DFT results

gas-phase ion-pair formation e⁻ + HfMe → Hf⁺ + CH3⁻ + e⁻ by ωB97M-V//ωB97X-D3(BJ) (remark: not checked against measurements; spin-contaminated; an atom's spin-orbit lowering may be too small) → thermochemical onset at 0 K 9.38 eV
gas-phase dissociative ionization e⁻ + Si(SiMe3)Cl3 → SiCl3⁺ + SiMe3 + 2 e⁻ by B2GP-PLYP-D3(BJ)//ωB97X-D3(BJ) (remark: not checked against measurements) → thermochemical onset at 0 K 11.41 eV
the gas-phase dissociative electron attachment e⁻ + Fe(allyl)2 → Fe(allyl)⁻ + allyl by PBE0-D3(BJ)//ωB97X-D3(BJ) (remark: not checked against measurements) → thermochemical onset at 0 K 2.25 eV
electron-impact dissociative attachment of CH3CCl3 gas forming CH3CCl2 and Cl⁻, parent molecule: 1,1,1-trichloroethane by B2GP-PLYP-D3(BJ)//ωB97X-D3(BJ) (remark: not checked against measurements) → thermochemical onset at 0 K -0.47 eV
gas-phase ion-pair formation e⁻ + Al(nBu)Cl2 → AlCl2⁻ + nBu⁺ (rearranged) + e⁻ by r²SCAN-D4//ωB97X-D3(BJ) (remark: not checked against measurements) → thermochemical onset at 0 K 8.14 eV
gas-phase dissociative electron attachment e⁻ + Ti(NEt2)2 → Ti(NEt2)⁻ + NEt2 by PBE0-D3(BJ)//ωB97X-D3(BJ) (remark: not checked against measurements) → thermochemical onset at 0 K 2.90 eV
gas-phase dissociative ionization e⁻ + GeCl2(OMe2) → GeCl2 + Me2O⁺ + 2 e⁻ by B2GP-PLYP-D3(BJ)//ωB97X-D3(BJ) (remark: not checked against measurements) → thermochemical onset at 0 K 10.54 eV
gas-phase dissociative electron attachment e⁻ + Ta(NtBu)H → Ta(NtBu) + H⁻ by CCSD(T)//ωB97X-D3(BJ) (remark: not checked against measurements; a ground state's spin is unsure; lacks the spin-orbit correction) → thermochemical onset at 0 K 1.88 eV
electron-induced loss of a singly charged hydrogen cation from gas-phase RhH2Cl leaving neutral RhHCl and 2 free electrons by B2GP-PLYP-D3(BJ)//ωB97X-D3(BJ) (remark: not checked against measurements; a species has a lower, rearranged form) → thermochemical onset at 0 K 16.30 eV
the gas-phase dissociative electron attachment e⁻ + GaCl2(NEt2) → GaCl(NEt2)⁻ + Cl by ωB97M-V//ωB97X-D3(BJ) (remark: not checked against measurements) → thermochemical onset at 0 K 1.95 eV
the gas-phase ion-pair formation e⁻ + MoF2Cl4 → MoF2Cl3⁺ + Cl⁻ + e⁻ by B2GP-PLYP-D3(BJ)//ωB97X-D3(BJ) (remark: not checked against measurements) → thermochemical onset at 0 K 7.33 eV
the gas-phase dissociative electron attachment e⁻ + HfF4(NH3) → HfF3(NH3)⁻ + F by ωB97M-V//ωB97X-D3(BJ) (remark: not checked against measurements) → thermochemical onset at 0 K 6.38 eV
gas-phase ion-pair formation e⁻ + pyrrolidine → NC4H8⁺ (rearranged) + H⁻ + e⁻ by CCSD(T)//ωB97X-D3(BJ) (remark: not checked against measurements) → thermochemical onset at 0 K 8.36 eV
electron-induced loss of a singly charged chlorine cation from gas-phase AlCl3(OH2) leaving neutral AlCl2(OH2) and 2 free electrons by CCSD(T)//ωB97X-D3(BJ) (remark: not checked against measurements) → thermochemical onset at 0 K 18.16 eV
process PS(g) + e⁻ → P⁺(g) + S(g) + 2e⁻ by CCSD(T)//ωB97X-D3(BJ) (remark: not checked against measurements) → thermochemical onset at 0 K 14.82 eV
the gas-phase dissociative electron attachment e⁻ + SiMeI → SiI + CH3⁻ by r²SCAN-D4//ωB97X-D3(BJ) (remark: not checked against measurements) → thermochemical onset at 0 K 2.90 eV